Calculated properties

Zr$_3$Ni$_3$N (space group No. 227) by r²SCAN -> bulk elastic modulus 186 GPa
Pb$_2$SnO$_6$ (space group No. 15) by r²SCAN -> net magnetization 0.0 Bohr magnetons per atom
γ-Ba$_4$Ta$_2$O$_9$ (space group No. 176), Va$_{O}^{0}$ center by r²SCAN -> change in net spin moment caused by a single vacancy 0.00 Bohr magnetons
orthorhombic In$_2$Mo$_3$O$_{12}$, (1 0 0) facet by r²SCAN -> ionization energy 8.3 eV
Dy$_3$Hg$_5$In (space group No. 193), (10-10) facet by r²SCAN (remark: on (10−10), next to Dy and Hg) -> dissociation barrier of adsorbed H$_2$ (r2SCAN) 0.81 eV, H$_2$ dissociation barrier starting from the gas-phase molecule at the r2SCAN level 0.579 eV, E$_{ads}$(dissociated H$_2$, adjacent fragments, r2SCAN) 0.20 eV, E$_{TS}$(H$_2$ dissociation, r²SCAN) 0.58 eV
Co21Al2B6 (space group Fm-3m), dilute Pb solute by r²SCAN -> dissolution energy of lead 1.58 eV, enthalpy of solution of Pb at saturation 1.58 eV, volume change per Pb solute atom 8.1 Å³
M'-DyTaO$_4$ by r²SCAN -> position of the hole polaron level relative to the valence band edge 1.83 eV, hole self-trapping energy 0.482 eV
Sc$_{10}$Ge$_3$Sb$_3$ (space group No. 189) by r2SCAN+rVV10 -> net magnetization 0.0 Bohr magnetons per atom
GdMg$_2$Rh (space group No. 63), (0 1 0) facet by r²SCAN -> surface energy γ 0.9 J/m2
V$_7$Cr (space group No. 139) by GGA-PBEsol -> cell volume per atom 13 Å³ per atom
Li$_{24}$RuNb$_7$O$_{28}$ (space group No. 1) by HSEsol (remark: the magnetic order is undecided) -> maximum local magnetic moment 0.22 Bohr magnetons, spontaneous magnetization 0.02 T
Ba$_2$YCoO$_5$ (space group No. 14) by r2SCAN+U -> formation energy -2.8 eV/atom